First-principles data

the intermediate in the aqueous cleavage of the Ge-Si bond of GeH(SiH3)2-SiH3 (a cluster model of SiGe) by HF with H3O⁺, 3 further explicit waters, etchant at 1 mol/L, its parts already together, dissociative path; at this point: with the bond broken and nothing in its place | B3LYP-D4/C-PCM | Ge–Si distance to the leaving group: 3.057 Å
transition state in the aqueous cleavage of the Ge-Si bond of Ge(OH)-Si at a corner of a ten-atom cage cut from silicon and capped with H, as on a (111) face, with Si elsewhere (a cluster model of SiGe) by HF, 3 further explicit waters, etchant at 1 mol/L, direct path with no adduct; at this point: Ge-F forms, Ge-Si breaks and 4 H transfers | B3LYP-D4/C-PCM | Ge–Si distance to the leaving group: 3.915 Å | imaginary frequency magnitude: 89 1/cm | incipient Ge–F bond length: 1.817 Å | angle between the incoming and leaving groups at the reaction center: 147 degrees